DFT results

formula & space group & case & method & remark & result \\
\hline
an isolated pair of neutral K and Re atoms & - & lowest electronic state found, relative to the separate atoms & scalar-relativistic ωB97M-V & not checked against measurements; lacks spin-orbit coupling, which matters here & E_int at R = 2.8 Å 0.096 eV \\
initially bare bixbyite In2O3(111), after adsorbing 2.3 H per nm² & - & 1.78 nm² cell & rev-vdW-DF2//r²SCAN+rVV10 & electrons probably enter the slab's conduction band, so it's sensitive to the cell and method & ΔV_vac relative to the unmodified surface, referenced to the bulk-like potential in the slab interior -0.81 eV \\
gas-phase fragmentation reaction [TiF(NH2)]⁺ → [NH2]⁺ + TiF & - & - & ωB97M-V//ωB97X-D3(BJ) & not checked against measurements & reaction energy for dissociation at 0 K 8.12 eV \\
beta-SiC & - & carbon–silicon divacancy, 3C polytype, charge +1, spin 3/2, about C3v symmetry, nucleus: Si with 4 C at 1.88 to 1.89 Å, 4.61 Å from the atom with the most spin, mean of 3 alike & PBEsol on HSE06 geometries & a state with opposed spins is lower; not HSE06's ground state; the isotropic part lacks core polarization & isotropic part of the ²⁹Si hyperfine tensor -2.37 MHz; ²⁹Si dipolar hyperfine coupling T (A∥ = a_iso + 2T) -0.49 MHz \\
c-Si & - & substitutional Zn dopant, charge 0, spin 1, about C3v symmetry, nucleus: Si with 4 Si at 2.35 to 2.37 Å, 3.84 Å from the atom with the most spin, mean of 6 alike & r²SCAN on HSE06 geometries & the ground state is unsure; sensitive to the k-mesh & N↑ − N↓ in the atom's Voronoi cell 0.034 electrons \\
low-density a-InGaZnO4 (ρ = 5.24 g/cm³) & - & O atom (bonded to 1 In, 1 Ga and 1 Zn; 2.89 Å from the defect) at interstitial H (charge -1; as H on metal; nearest metals Zn at 1.6 Å, Zn at 1.7 Å, Ga at 3.0 Å, In at 3.1 Å and Zn at 3.1 Å) & HSE06 on r²SCAN geometries & such values missed their lab check; a learned potential made the glass; usually not the lowest form at this charge; includes a lasting rearrangement of the glass & C_Q(¹⁷O) 5.21 MHz \\
Cu5Cs2Se4 & No. 63 & r2SCAN-relaxed structure, a < c < b & HSE06 + Boltzmann transport with a constant relaxation time & the same calculation in r2SCAN missed its lab check on Hall coefficients for a constant mean free path; a component's sign depends on the scattering that is assumed; so anisotropic that a polycrystal's value can lie far from the mean; numerically unsure, as it hardly conducts in one direction & low-field Hall coefficient R_0 for H ∥ a at T = 295 K 311 ×10⁻¹⁰ m³/C; ordinary low-field Hall coefficient R_H for B ∥ b at 295 K (negative for electrons) 7.21 ×10⁻¹⁰ m³/C; low-field ordinary Hall coefficient R_H at 295 K for B ∥ c -9.16 ×10⁻¹⁰ m³/C; ordinary Hall effect (OHE) coefficient averaged over orientations at 295 K (weak field, negative for electrons) 103 ×10⁻¹⁰ m³/C \\
bare Mo(110) & - & surface Mo atom (bonded to 10 Mo, and to Cl of the adsorbate; level with the adsorbate-free surface's top heavy atom; one of 7 alike) beside the adsorbed product of the step WCl5 → WCl4* + Cl*, coverage 0.89 per nm² & PBEsol ΔSCF on r²SCAN+rVV10 geometries & its lab check passed, but had no case like this; the product may have lower forms & Fermi-referenced Mo 3d5/2 XPS binding energy calibrated to a single measured peak 227.70 eV; ΔBE(Mo 3d5/2) vs. the substrate peak -0.19 eV \\
amorphous In-Ga-Zn oxide (In:Ga:Zn = 1:1:2) & - & O atom (bonded to 3 In and 1 Ga; 3.52 Å from the defect) at an O vacancy (charge +2; the missing O was bonded to 3 In and 1 Zn; nearest metals In at 2.1 Å, In at 2.2 Å, Zn at 2.4 Å, In at 2.8 Å and Zn at 3.5 Å) & LAK on r²SCAN geometries & such values missed their lab check; a learned potential made the glass; includes a lasting rearrangement of the glass & C_Q(¹⁷O) 1.56 MHz \\
α-cristobalite SiO2(101) with 4.9 single silanols per nm² & - & F atom (bonded to Ga; accepting an H bond from O; one of 2 alike) of intact adsorbed GaF3, coverage 0.61 per nm² & r²SCAN ΔSCF on r²SCAN+rVV10 geometries & its lab check passed, but had no case like this & F 1s binding energy (referenced to the vacuum level of the adsorbate-free surface, calibrated to one measured line) 691.21 eV \\
bare (0001) face of ruthenium & - & tricarbonyl(trimethylenemethane)ruthenium adsorbed on a full inhibitor layer of trimethylamine (bound by NMe3 → C3H8N* + ½ H2; 3.2 per nm²), slab cell with a surface area of 1.57 nm² & transition-state theory on rev-vdW-DF2//r²SCAN+rVV10 & not checked against measurements; it binds more strongly between the inhibitors; rates may be too high at low temperature; with estimated vibrations & common logarithm of k_des in s⁻¹ for the molecularly adsorbed species leaving intact at 150 °C 12.0 \\
ZrH3(SH)⁻(g) → ZrH3(g) + SH⁻(g) & - & - & ωB97M-V//ωB97X-D3(BJ) & not checked against measurements & reaction energy for dissociation at 0 K 2.96 eV \\
wurtzite GaN & - & As atom occupying a N lattice site paired with an As atom occupying a N lattice site, most stable configuration of each charge state & DD-r²SCAN & not checked against measurements & E(2+/+) - E_VBM 1.29 eV; d(E_T − E_V)/dp, +2/+1 level 6 meV/GPa; d(E_C − E_T)/dp, +2/+1 level 31 meV/GPa \\
RuSb & No. 62 & single-crystalline, (001) top surface, I ∥ [010], specularity parameter p = 0 at all surfaces & r²SCAN + a Boltzmann size-effect model & not checked against measurements; its bulk resistivity comes from a calculation that missed its lab check & 295 K resistivity of a square nanowire, 5 nm × 5 nm cross-section 47.1 uOhm cm; 295 K resistivity of a square nanowire, 10 nm × 10 nm cross-section 41.1 uOhm cm; 295 K resistivity of a square nanowire, 20 nm × 20 nm cross-section 38.2 uOhm cm \\
dissociation of Mo(NH3)Cl5* into MoCl5* and NH3* on Mo/N-terminated β-Mo2N(001) & - & - & harmonic transition-state theory on optB88-vdW//rev-vdW-DF2 & the same calculation in rev-vdW-DF2 missed its lab check on barriers; only an estimate, as no saddle converged & log10 of the forward rate constant in s⁻¹ at 200 °C 7.8; log10 of the forward rate constant in s⁻¹ at 300 °C 8.8; log10 of the forward rate constant in s⁻¹ at 400 °C 9.4 \\
heavily As-doped 4H-SiC (P6_3mc) with 2.08% substitution on the Si sublattice (1.0×10²¹ cm⁻³) & - & neutral dopants periodically arranged on quasi-cubic sites (4 C neighbors, symmetry 3m), undoped lattice constants from r2SCAN, SOC omitted & TASK on r²SCAN geometries & not checked against measurements; another form is close in energy, and other methods may prefer it & zone-folding-corrected Fermi velocity ratio v_F(doped)/v_F(undoped band) 0.92; Bloch character of the unfolded band at the Fermi energy 94 %; relative As weight in the band's Fermi-surface states 7.0 %; projected weight of the undoped band on the atom to be replaced, at the Fermi surface 1.2 % \\
SiBrCH3(ads) → SiCH3(ads) + Br(ads) on Si-terminated TaSi2(10-12) & - & - & rev-vdW-DF2 & - & r(Si···Br) of the scissile bond in the transition structure 2.67 Å; ν_imag of the transition state (magnitude, slab frozen) 67 1/cm; net charge on the adsorbate at the saddle point (Bader partitioning) -0.31 e; ΔZPE‡ (forward) -0.02 eV \\
one Pt atom on free-standing pristine monolayer 1T-HfSe2 & - & at the transition state for passing through & r²SCAN+rVV10 & - & normal distance to the central plane of the 2D layer 0.17 Å; Q_B(Pt) -0.69 e; Hirshfeld atomic spin moment, Pt 0.00 μ_B; spin moment of the whole cell (N↑ − N↓) 0 μ_B; shortest Pt-Se distance 2.41 Å; shortest Pt-Hf distance 2.52 Å \\
gaseous Ge(NH2) & - & name: amidogermanium & ωB97M-V without VV10//ωB97X-D3(BJ) & not checked against measurements & mean static electronic polarizability volume α′ 7.37 Å³ \\
OH-terminated amorphous HfO2 (6.7 OH nm⁻²) & - & reaction Ru(tmm)(CO)3 → Ru(tmm)(CO)2* + CO (Ru(tmm)(CO)3 = tricarbonyl(trimethylenemethane)ruthenium) at a full inhibitor layer of bis(dimethylamino)dimethylsilane (bound by SiMe2(NMe2)2 + H* → SiC4H12N* + C2H7N; 1.7 per nm²), 1.19 nm² supercell, gas pressure 10 Pa & transition-state theory on r²SCAN+rVV10 & not checked against measurements; one patch of a glass that a learned potential made; with estimated vibrations & 250 °C desorption rate constant of the gaseous product, as log10(k/s⁻¹) 12.6; log10 γ (γ = reaction probability per collision) at 250 °C -19.5 \\
one Ga atom on free-standing monolayer h-BN with a four-atom hole (one N and its three neighbours) whose 6 rim atoms each carry one H & - & - & rev-vdW-DF2 on r²SCAN+rVV10 geometries & not checked against measurements & through-sheet diffusion barrier from where the atom lands 1.07 eV \\
N-decorated O vacancy near the interface of amorphous Al2O3 on amorphous InGaZnO4 & - & 5.1 Å into the a-Al2O3 from interface 2 & HSE06 & one site in one model; this method missed its lab check & isotropic N-14 hyperfine coupling constant of the atom with the largest spin density, charge state +4 45.9 MHz \\
Al on W's site in a stack of orthorhombic Hf0.5Zr0.5O2 between W(001) electrodes & - & in the electrode's outer plane at interface 1, at a site bonded to 2 Hf + 8 W, 7.5×10¹³ per cm² & LAK & one site in one model; not checked against measurements & formation energy at the electrode's Fermi level (against fcc Al and bcc W) -0.97 eV \\
AlNi & No. 221 & freestanding 1.29 nm thick membrane with (100) surface orientation, made, 9 atomic planes, both outermost planes Al, [011] transport at 300 K & RPBE on rescaled r²SCAN geometries & not checked against measurements & width-normalised ballistic conductance for a chemical potential shift of -0.2 eV 17.5 G₀/nm; width-normalised ballistic conductance for a chemical potential shift of -0.1 eV 16.1 G₀/nm; width-normalised ballistic conductance for a chemical potential shift of +0.1 eV 16.9 G₀/nm; width-normalised ballistic conductance for a chemical potential shift of +0.2 eV 17.6 G₀/nm \\
reaction IrO(hfac)* → Ir(hfac)* + O* on Ir(111) & - & hfac: hexafluoroacetylacetonate & RPBE//rev-vdW-DF2 & this method puts whole depositions too far uphill & energy change of the surface reaction, each species adsorbed on its own -1.52 eV \\
wurtzite ZnO & P63mc & C on O's site, charge 0, spin 1, about C1 symmetry, nucleus: O with 4 Zn at 1.98 to 2.01 Å, 3.15 Å from the atom with the most spin & HSE06 & the sign means little, as η is near 1 & ¹⁷O quadrupole coupling constant -0.27 MHz; quadrupolar asymmetry parameter η_Q 0.90 \\
2H-WSe2 & P63/mmc & Cl on Se's site, with the pure elements as reservoirs & r²SCAN+rVV10 with HSE06 band edges & not checked against measurements & defect formation energy at mid-gap 0.69 eV; defect charge state q (E_F at midgap) 1 e \\
gaseous PCl2(OiPr) & - & name: dichloro(isopropoxy)phosphine & binary-encounter-Bethe (BEB) theory on Hartree-Fock orbitals with an ωB97M-V threshold & not checked against measurements & rate coefficient for ionization by electron impact (Maxwell–Boltzmann distribution, k_BT_e = 2 eV) 2.6e-16 m³/s; rate coefficient for ionization by electron impact (Maxwell–Boltzmann distribution, k_BT_e = 3 eV) 2.5e-15 m³/s; rate coefficient for ionization by electron impact (Maxwell–Boltzmann distribution, k_BT_e = 5 eV) 1.9e-14 m³/s; rate coefficient for ionization by electron impact (Maxwell–Boltzmann distribution, k_BT_e = 10 eV) 1.1e-13 m³/s \\
H-covered, 2×1-reconstructed Si0.5Ge0.5(001) surface & - & reaction H* + H* → H2(g) (recombinative desorption) at the two atoms of one dimer (Si-H and Si-H), lateral cell area of 2.46 nm² & rev-vdW-DF2//r²SCAN+rVV10 & r2SCAN+rVV10 missed its lab check on barriers; one random arrangement of the alloy & energy barrier 2.47 eV; reverse barrier height with respect to the products in their adsorbed state 0.66 eV \\
H interstitial in amorphous In-Ga-Zn-O (In:Ga:Zn = 1:3:2) & - & - & DD-PBE0 & a learned potential made the glass; not checked against measurements & σ(E_m,min) over sites, proton hop to another O, q = +1 0.24 eV \\
TiSi2 (Strukturbericht C54), (101) twin boundary, Si on Ti site & - & one antisite atom per 0.80 nm², with a the shortest axis and c the longest & RPBE & not checked against measurements & antisite-induced change in the ideal work of separation, per antisite atom, in the Rice-Wang model (negative if cohesion is weakened), antisite atom at the lowest-energy site on either fracture surface -2.49 eV \\
OH-terminated amorphous Al2O3 (7.2 OH nm⁻²) & - & phenol adsorbed, slab cell with a surface area of 1.11 nm² & r²SCAN+rVV10 & includes a surface proton's move; one patch of a glass that a learned potential made; the slab has a lower form & minimum H(molecule)–O(surface) distance 1.43 Å; minimum O(molecule)–H(surface) distance 1.50 Å; maximum adsorption-induced O–H bond stretching in the molecule 10 %; net molecular charge in the adsorbed state (Bader partitioning) 0.00 e \\